First-principles data

At the rVV10 level, V5Se2 in I4/mmm (on the lattice of Nb5Se2) shows a D(E) averaged from about 0.2 eV below to about 0.2 eV above EF of 1.269 states/eV per atom.
At the r²SCAN level, rhombohedral Al3B2N3As2 in No. 160 shows a cell volume per atom of 12.6 A^3/atom.
According to PET-OMat-S (machine-learned potential), trigonal AlGa4BP6 in No. 156 has a softest optical mode frequency at q = 0 (negative if unstable) of 52.08 1/cm.
At the vdW-DF3-opt2 level, tetragonal MgCaRb2As2 in No. 115 shows a cell volume per atom of 31.1 A^3/atom.
According to TM, 1T-NbSe2 in P-3m1 has a D(E) averaged from about 0.2 eV below to about 0.2 eV above EF of 0.606 states/eV per atom and a mean magnitude of the group velocity on the Fermi surface of 4.544 10⁵ m/s.
According to GGA-PBEsol, rhombohedral TiSi4C5 in No. 160 (+1% uniaxial strain parallel to [1-100]) has an electron effective mass of 0.51 m₀.
At the vdW-DF3-opt2 level, orthorhombic C3H20N4O10 in No. 42 (pressurized to 4 GPa) shows an electron effective mass of 0.68 m₀.
At the HSE level, rhombohedral YNaK2Cl6 in No. 148 ((0001) biaxial strain, ε∥ = +3%, ε⊥ = 0) shows a computed VBM–CBM gap of 6.55 eV.
At the GGA-PBEsol level, Ti3RuZn2 in I4/mmm (I4/mmm order with 67% unlike pairs) shows an energy per atom referenced to the P4/mmm atomic arrangement of 47.73 meV/atom.
According to GGA-PBEsol, rhombohedral UTlF6 in No. 148 has a VRH shear modulus G of 7.77 GPa, a Hill Young's modulus EH of 20.07 GPa, a C11 of 35.25 GPa, a C12 of 13.82 GPa, a C13 of 5.94 GPa and a C33 of 26.58 GPa.
At the SOGGA11 level, triclinic C6H8Cl6Cu2N4 in No. 2 ((001) biaxial strain, ε = -0.8%) (remark: not the ground state) shows a magnetic moment of 0.08 μB/atom.
At the LDA level, rhombohedral Sn6InCu in No. 148 (-1.2% uniaxial strain parallel to [1-100]) shows a D(E) averaged from about 0.2 eV below to about 0.2 eV above EF of 0.469 states/eV per atom, a strain energy Es of 0.368 meV/atom and a tension-positive uniaxial stress of -0.470 GPa.